Simulation summary

the Ru(acac)3–O2–H2 thermal ALD process for Ru on Ru(10-11) (doses: 10 Pa for 2 s then 100 Pa for 10 s then 100 Pa for 10 s, with 5 s purges, acac: acetylacetonate) was studied in a mean-field microkinetic model on RPBE//rev-vdW-DF2 (worse than guessing on published processes) (remark: this model missed its lab check; the precursor already loosens a ligand as it lands; the model has no sink for the precursor's carbon, so any that stays limits growth; saturation is unsure, as dense layers rebuild the surface), where its bottom of the ALD process temperature window, scan of 50–400 °C equals 150 °C.